Computed values

[MS-B86bl] LuPb2 in I4/mmm, (101) surface, 3.6 Å film: DOS near E_F (about ±0.2 eV) = 0.682 states/eV per atom
[DFT-PBEsol] Nb2RuAl3 in P63/mmc, (10-10) surface plane, slab thickness = 13.4 Å: DOS near E_F (about ±0.2 eV) = 0.663 states/eV per atom
[DFT-r2SCAN] Pt2Ag3 in P42/m, (110) surface plane, slab thickness = 8.9 Å: DOS near E_F (about ±0.2 eV) = 0.547 states/eV per atom
[OFR2] HfRhNiSn in F-43m, (110) surface plane, slab thickness = 9.0 Å: DOS near E_F (about ±0.2 eV) = 0.696 states/eV per atom
[HSE12] LaCu3Ge2 in P63/mmc, (10-10) surface, 7.1 Å film: DOS near E_F (about ±0.2 eV) = 0.338 states/eV per atom
[DFT-r2SCAN] La4ZnAl2 in R-3m: DOS near E_F (about ±0.2 eV) = 0.972 states/eV per atom
[DFT-HSE06] BaIrGe in P4/nmm, (100) surface plane, slab thickness = 4.2 Å (remark: doubtful): DOS near E_F (about ±0.2 eV) = 0.779 states/eV per atom
[mBEEF] Co3AuSn2, (10-10) thin film, about 11 Å thick, orientation given in the ordered crystal's axes, with bismuth in place of the outermost tin: DOS near E_F (about ±0.2 eV) = 0.446 states/eV per atom, spin polarization ratio near the Fermi energy = -29.53 %, maximum atom-resolved spin moment = 1.829 μ_B
[DFT-r2SCAN] CaCo2B2N in I4/mmm, (100) surface plane, slab thickness = 6.9 Å: DOS near E_F (about ±0.2 eV) = 0.340 states/eV per atom, maximum atom-resolved spin moment = 1.425 μ_B
[DFT-r2SCAN] Sr2Au in Pnnm, (001) surface, 6.7 Å film: DOS near E_F (about ±0.2 eV) = 0.754 states/eV per atom
[DFT-HSE06] Ni5Ge in Cmmm, (010) surface plane, slab thickness = 15.5 Å (remark: doubtful: the cells may be in different spin or electronic states, so their differences needn't come from the stated change): DOS near E_F (about ±0.2 eV) = 0.300 states/eV per atom, spin polarization ratio near the Fermi energy = -13.82 %, maximum atom-resolved spin moment = 0.884 μ_B
[HSEsol] Rh4CoNi5 in C2/m: DOS near E_F (about ±0.2 eV) = 0.379 states/eV per atom, spin polarization ratio near the Fermi energy = -29.05 %, maximum atom-resolved spin moment = 2.406 μ_B
[SG4] Y3C2, (11-20) thin film, with a thickness of about 7 Å: DOS near E_F (about ±0.2 eV) = 0.408 states/eV per atom
[rev-vdW-DF2] TaPt in Pmma, (001) surface, 9.9 Å film: DOS near E_F (about ±0.2 eV) = 0.873 states/eV per atom
[DFT-PBEsol] Cu2Al in Cmcm, (001) surface, 10.6 Å film: DOS near E_F (about ±0.2 eV) = 0.293 states/eV per atom
[DFT-HSE06] Ag3Zn3In in P63/m, (0001) surface plane, slab thickness = 11.6 Å: DOS near E_F (about ±0.2 eV) = 0.232 states/eV per atom
[rev-vdW-DF2] HfTi2Te6 in P-31m, 2D slab, number of layers: 2: DOS near E_F (about ±0.2 eV) = 0.438 states/eV per atom
[DFT-HSE06] NbRh in Pmma, (100) surface plane, slab thickness = 13.6 Å: DOS near E_F (about ±0.2 eV) = 0.583 states/eV per atom
[DFT-r2SCAN] Hf5C4N, (100) thin film, ~11 Å thick ({310} of the parent cubic lattice), outermost C replaced by B: DOS near E_F (about ±0.2 eV) = 0.232 states/eV per atom
[DFT-PBEsol] HfW2TiO8 in Imm2, (100) surface plane, slab thickness = 10.1 Å: DOS near E_F (about ±0.2 eV) = 0.324 states/eV per atom
[SOGGA] Ag7Cu3 in P4/mmm, (101) surface, 8.4 Å film: DOS near E_F (about ±0.2 eV) = 0.341 states/eV per atom
[optB86b-vdW] SrMg2PtGe in I4mm, (100) surface, 4.4 Å film (remark: doubtful): DOS near E_F (about ±0.2 eV) = 0.513 states/eV per atom
[DFT-HSE06] SrRhAuGa2 in P4/nmm, (110) surface, 8.7 Å film (remark: doubtful): DOS near E_F (about ±0.2 eV) = 0.314 states/eV per atom
[HISS] Hf5VRu4 in P4/mmm, (110) surface, 4.5 Å film (remark: not the ground state; doubtful): DOS near E_F (about ±0.2 eV) = 0.568 states/eV per atom